Re3Se4Cl [P-1], sheet, 1 layer by optB88-vdW → ionisation energy 6.4 eV
PbBr2 (plumbous bromide) [P6_3mc], 2D slab, 1L by HSE03 → ionisation energy 7.6 eV
Al2Ga3P2As3(100) surface [Imm2], thickness t = 4.0 Å by HSE06@PBE → ionisation energy 6.0 eV
AlInN2(11-20) surface [R3m], thickness t = 6.6 Å by HSE06@PBE → ionisation energy 6.0 eV
Al2O3 (aluminum(III) oxide), (0001) slab, ≈9-Å-thick layer by DFT-PBEsol → ionisation energy 6.7 eV
Si2GeN4(010) surface [P2_1/m], thickness t = 5.9 Å by DFT (LDA) → ionisation energy 6.4 eV
cubic gallium monoarsenide(110) surface, thickness t = 4.1 Å by HSE06@PBE → ionisation energy 5.6 eV [observed: ionisation energy = 5.47 eV (single crystal, (110) face, cleaved surface, photoelectric yield spectra)]
SnZrS4 [P2/m], 2D slab, 2-layer slab by DFT-r2SCAN → ionisation energy 6.9 eV
GaIn2AsP2(010) surface [Cc], thickness t = 18.5 Å by HSEsol → ionisation energy 5.6 eV
CuPt-ordered AlInP2(11-20) surface, thickness t = 6.0 Å by DFT-PBEsol → ionisation energy 5.5 eV
MnWO4 [P2/c], (001) surface, 5.0 Å film by DFT-PBEsol → ionisation energy 5.8 eV
fluorite cadmium difluoride(111) surface, thickness t = 12.7 Å by DFT-r2SCAN → ionisation energy 8.6 eV [observed: CdF2 (Fm-3m): ionisation energy = 11.7 eV (photoemission threshold, UPS)]
MoSSe [P-3m1], 2D slab, 5-layer slab by vdW-DF-cx (remark: doubtful) → ionisation energy 4.8 eV
AlInO3(11-20) surface [R3m], thickness t = 8.1 Å by HSE06@PBE → ionisation energy 7.8 eV
ZnMgPI(11-20) surface [P3m1], thickness t = 8.5 Å by DFT-r2SCAN → ionisation energy 5.8 eV
Cd3SeTe2(010) surface [Imm2], thickness t = 13.5 Å by DFT-PBEsol → ionisation energy 5.3 eV
SiO2, (001) film, about 9 Å thick, with Se for the outermost O by DFT-r2SCAN → ionisation energy 6.8 eV
anatase TiO2 [I41/amd], (110) surface, 5.3 Å film by LDA+U → ionisation energy 7.4 eV [observed: TiO2 (anatase, I41/amd): ionisation energy = 7.3 eV (valence band maximum relative to vacuum)]
Bi2InSbS6 [Cm], sheet, 2 layers by PBE+D3 (remark: doubtful) → ionisation energy 6.4 eV
ZrTiO4 (zirconium titanate) [C2/m], (100) facet, thickness t = 10.1 Å by DFT-HSE06 → ionisation energy 6.9 eV
WSeTe, 2D slab by DFT-PBEsol (remark: doubtful) → ionisation energy 4.7 eV
LiNa3S4(11-20) surface [P-6m2], thickness t = 8.6 Å by PBE+D3(BJ) → ionisation energy 4.1 eV
HfSi4C5(100) surface [I-4], thickness t = 10.6 Å by MS2 → ionisation energy 5.1 eV
ilmenite magnesium titanium trioxide(0001) surface, thickness t = 13.9 Å by PBE+U → ionisation energy 5.7 eV